Calculated properties

Crystal  System  Theory  Remark  Result
cleavage of adsorbed CCCC into CCC* and C* at the PtSi(011) surface terminated by Si atoms (Miller indices for b < a < c)  -  optB88-vdW//rev-vdW-DF2  not checked against measurements; the surface itself rearranges  energy of reaction with all species adsorbed separately 2.25 eV
ABC-type thermal ALD of TiAl (A = TiF₄, B = Al(CH₃)₂Cl, C = H₂) on the Al-terminated γ-TiAl(110) surface  doses: 10 Pa for 2 s then 100 Pa for 10 s then 100 Pa for 10 s, with 5 s purges  a mean-field microkinetic model on optB88-vdW//rev-vdW-DF2 (worse than guessing on published processes)  this model missed its lab check; saturation is unsure, as dense layers rebuild the surface; the cycles deposit an excess of the co-reactant's metal, with solid C favoured; the co-reactant alone keeps depositing its own metal  net Al growth per cycle at 400 °C 5.7 atoms/nm²; net Ti growth per cycle at 400 °C 0.00 atoms/nm²